ErYO2Br2 (space group P4mm) / r2SCAN+rVV10 shifted to the HSE06 gap / ordinary refractive index at 589 nm 2.05 / RI at 589 nm (along c) 1.95
PtS4F (space group P-1) / r2SCAN+rVV10 shifted to the HSE06 gap / index of refraction at 589 nm almost perpendicular to the ab-plane 2.19 / RI at 589 nm (vibration direction 34° from b) 2.72 / refractive index at 589 nm in a direction 36° from the a axis 3.12
ScCrPoO6 (space group P-31c) / r2SCAN shifted to the HSE06 gap / ordinary refractive index at 589 nm 4.46 / RI at 589 nm (along c) 2.43
rhombohedral Li3Mg5PbSb3 (space group No. 160) / r2SCAN shifted to the HSE06 gap + SOC / ordinary refractive index at 589 nm 3.98 / RI at 589 nm (along c) 3.89
Tl5AuCl4 (space group I4/m) / r2SCAN+rVV10 shifted to the HSE06 gap / ordinary refractive index at 589 nm 3.28 / RI at 589 nm (along c) 0.91
tetragonal PbSe (lead monoselenide) (space group No. 139) / r2SCAN shifted to the HSE06 gap + SOC / ordinary refractive index at 589 nm 5.33 / RI at 589 nm (along c) 3.75 [measured: PbSe (Fm-3m): refractive index 4.64 (at 826.6 nm); PbSe (NaCl-type, Fm-3m): refractive index 4.54 (at 6000 nm)]
Zn4TeSe2S (space group I-42m) / r2SCAN shifted to the HSE06 gap / ordinary refractive index at 589 nm 2.68 / RI at 589 nm (along c) 2.69
tetragonal Ta9VO25 (space group No. 82) / r2SCAN shifted to the HSE06 gap / ordinary refractive index at 589 nm 2.19 / RI at 589 nm (along c) 2.10
monoclinic C9H15NO8 (space group No. 4) / r2SCAN+rVV10 shifted to the HSE06 gap / n (λ = 589 nm, E at 18° to c) 1.64 / b-axis refractive index at 589 nm 1.66 / refractive index at 589 nm in a direction 23° from the a axis 1.70
rhombohedral Cs2PbTa6Cl18 (space group No. 148) / r2SCAN shifted to the HSE06 gap / ordinary refractive index at 589 nm 3.93 / RI at 589 nm (along c) 4.08
triclinic C9H20LiN3O2S (space group No. 2) / r2SCAN+rVV10 shifted to the HSE06 gap / n (λ = 589 nm, E at 61° to c) 1.55 / RI at 589 nm (vibration direction 22° from b) 1.57 / n (λ = 589 nm, E at 34° to c) 1.70
tetragonal K3Mg2Cl6F (space group No. 139) / r2SCAN+rVV10 shifted to the HSE06 gap / ordinary refractive index at 589 nm 1.63 / RI at 589 nm (along c) 1.61
rhombohedral Mg3B7O13F (space group No. 161) / r2SCAN shifted to the HSE06 gap / ordinary refractive index at 589 nm 1.60 / RI at 589 nm (along c) 1.58
monoclinic Cu2V2O7 (copper divanadate) (space group No. 12) / r2SCAN shifted to the HSE06 gap / refractive index at 589 nm in a direction 14° from the a axis 1.96 / n (λ = 589 nm, E at 38° to c) 2.33 / b-axis refractive index at 589 nm 2.36 [measured: Cu2V2O7 (β, C2/c): refractive index 2.055 (at 589 nm)]
orthorhombic Tl2GaF5 (space group No. 63) / r2SCAN shifted to the HSE06 gap / real part of the refractive index for E ∥ a at 589 nm 1.70 / b-axis refractive index at 589 nm 1.70 / RI at 589 nm (along c) 1.73
monoclinic Na2LiRhO4 (space group No. 10) / r2SCAN shifted to the HSE06 gap / n (λ = 589 nm, E at 49° to c) 2.29 / b-axis refractive index at 589 nm 2.55 / refractive index at 589 nm in a direction 31° from the a axis 3.54
monoclinic Rb3Ce2PuSe6 (space group No. 12) / r2SCAN+rVV10 shifted to the HSE06 gap / n(589 nm, E ⊥ ab) 2.04 / b-axis refractive index at 589 nm 2.18 / real part of the refractive index for E ∥ a at 589 nm 2.19
monoclinic Li3Mg2ReO6 (space group No. 12) / r2SCAN shifted to the HSE06 gap / RI at 589 nm (vibration direction 29° from b) 0.15 / n (λ = 589 nm, E at 11° to c) 1.45 / refractive index at 589 nm in a direction 31° from the a axis 2.06
Cs2Ce(BO3)2 (space group R-3m) / r2SCAN shifted to the HSE06 gap / ordinary refractive index at 589 nm 1.91 / RI at 589 nm (along c) 1.75
orthorhombic Ba3SrCo4O12 (space group No. 25) / r2SCAN+U shifted to the HSE06 gap / real part of the refractive index for E ∥ a at 589 nm 2.74 / b-axis refractive index at 589 nm 2.36 / RI at 589 nm (along c) 2.37
tetragonal Pb4Fe3O8Cl (space group No. 123) / r2SCAN+U shifted to the HSE06 gap / ordinary refractive index at 589 nm 2.58 / RI at 589 nm (along c) 2.56
rhombohedral Cs4CePm3S8 (space group No. 166) / r2SCAN+rVV10 shifted to the HSE06 gap / ordinary refractive index at 589 nm 2.09 / RI at 589 nm (along c) 2.02
triclinic BaAg2Te2 (space group No. 2) / r2SCAN+rVV10 shifted to the HSE06 gap / RI at 589 nm (vibration direction 46° from b) 3.31 / RI at 589 nm (vibration direction 44° from b) 3.51 / refractive index at 589 nm in a direction 42° from the a axis 3.68
monoclinic Bi2(SeO3)3 (bismuth(III) selenite) (space group No. 14) / r2SCAN shifted to the HSE06 gap + SOC / index of refraction at 589 nm almost perpendicular to the ab-plane 2.13 / refractive index at 589 nm in a direction 5° from the a axis 2.16 / b-axis refractive index at 589 nm 2.17
rhombohedral K2PbZnCl6 (space group No. 148) / r2SCAN shifted to the HSE06 gap + SOC / ordinary refractive index at 589 nm 1.93 / RI at 589 nm (along c) 1.88
tetragonal Bi2ScO4Cl (space group No. 123) / r2SCAN shifted to the HSE06 gap / ordinary refractive index at 589 nm 2.37 / RI at 589 nm (along c) 2.33
triclinic Na2UW2O10 (space group No. 2) / r2SCAN shifted to the HSE06 gap / refractive index at 589 nm in a direction 42° from the a axis 1.96 / RI at 589 nm (vibration direction 28° from b) 2.06 / n (λ = 589 nm, E at 42° to c) 2.07
orthorhombic BeIBr (space group No. 46) / r2SCAN+rVV10 shifted to the HSE06 gap / real part of the refractive index for E ∥ a at 589 nm 1.94 / b-axis refractive index at 589 nm 1.90 / RI at 589 nm (along c) 1.89
monoclinic KGd2CuMo4O16 (space group No. 15) / r2SCAN shifted to the HSE06 gap / b-axis refractive index at 589 nm 2.30 / refractive index at 589 nm in a direction 14° from the a axis 2.59 / n (λ = 589 nm, E at 18° to c) 2.80
monoclinic TiIrO4 (space group No. 7) / r2SCAN shifted to the HSE06 gap / RI at 589 nm (vibration direction 35° from b) 1.92 / n (λ = 589 nm, E at 41° to c) 2.20 / refractive index at 589 nm in a direction 56° from the a axis 2.84
tetragonal BaPb2IF5 (space group No. 129) / r2SCAN shifted to the HSE06 gap / ordinary refractive index at 589 nm 2.07 / RI at 589 nm (along c) 2.00
InAlN2 (space group Pna21) / r2SCAN shifted to the HSE06 gap / real part of the refractive index for E ∥ a at 589 nm 2.32 / b-axis refractive index at 589 nm 2.37 / RI at 589 nm (along c) 2.39